Simulation summary

DFT-HSE06 gives ScRhAu2 [P4/mmm, No. 123] (uniaxial ε_[110] = +3%, ε_⊥ = 0) a theoretical electronic band gap of 0.00 eV.
DFT-HSE06 predicts that ZrPtS3Se [Cm, No. 8] has a theoretical electronic band gap of 1.07 eV.
DFT-HSE06 gives tetrataenite (NiFe) (+1.5% (110) biaxial strain, out-of-plane dimension fixed) (remark: doubtful: it relaxed to a cell whose proportions differ from the given one's by over 8%) a theoretical electronic band gap of 0.00 eV.
DFT-HSE06 predicts that CsCa4P2As [P4/mmm, No. 123] has a theoretical electronic band gap of 1.30 eV.